Computed values

Sc₄SnBiN₂ [P-6m2, No. 187], Sn_Sc× (site 1 of 2), 32-atom host supercell, chemical potentials taken from the elemental phases
functional: HSE06 hybrid DFT
remark: doubtful: it includes the strain energy of another functional's geometry
energy of formation: 4.41 eV

SrPdZnGa [R3m, No. 160], V_Sr×, 32-atom host supercell, chemical potentials taken from the elemental phases
functional: MACE-MPA-0 (machine-learned potential)
energy of formation: 2.24 eV

Si₆CGe₅ [C222, No. 21], V_Si× (next to 1 C), 24-atom host supercell, chemical potentials taken from the elemental phases
functional: mBEEF
remark: doubtful: it includes the strain energy of another functional's geometry
energy of formation: 2.45 eV

ZrTi₂Sn₂S₁₀ [P3m1, No. 156], Liᵢ×, 45-atom host supercell, chemical potentials taken from the elemental phases
functional: HSE06+D3(BJ)
remark: doubtful: it includes the strain energy of another functional's geometry
energy of formation: -1.93 eV

Ti₃C₂As [P6₃/mmc, No. 194], Asᵢ×, 48-atom host supercell, chemical potentials taken from the elemental phases
functional: r2SCAN meta-GGA
energy of formation: 5.29 eV

La₂Au₃AgAl₄ [P-4m2, No. 115], Au_Al× (site 2 of 3), 30-atom host supercell, chemical potentials taken from the elemental phases
functional: PET-MAD-S 1.6 (machine-learned potential)
energy of formation: 0.79 eV

Ti₂PtPd [Cmmm, No. 65], Pt_Ti×, 32-atom host supercell, chemical potentials taken from the elemental phases
functional: HSE06 hybrid DFT
remark: doubtful: it includes the strain energy of another functional's geometry
energy of formation: -0.77 eV

InGa₂P₂As [P3m1, No. 156], V_P× (site 1 of 4), 36-atom host supercell, chemical potentials taken from the elemental phases
functional: r²SCAN+SOC
energy of formation: 3.72 eV

ordered In₀.₃₇₅Ga₀.₂₅Al₀.₃₇₅As [Cm, No. 8], As_Al× (site 2 of 3), 48-atom host supercell, chemical potentials taken from the elemental phases
functional: r2SCAN meta-GGA
energy of formation: 2.46 eV

CaLaAuSn [F-43m, No. 216], Ca_Sn×, 32-atom host supercell, chemical potentials taken from the elemental phases
functional: SevenNet-0 (machine-learned potential)
energy of formation: 1.53 eV

NbNi₅ [F-43m, No. 216], V_Nb×, Nb-rich limit, 24-atom supercell
functional: r²SCAN+rVV10
energy of formation: 5.30 eV

LiAcSbH [P3m1, No. 156], Acᵢ×, 32-atom host supercell, chemical potentials taken from the elemental phases
functional: HSE06 hybrid DFT
remark: doubtful: it includes the strain energy of another functional's geometry
energy of formation: 6.54 eV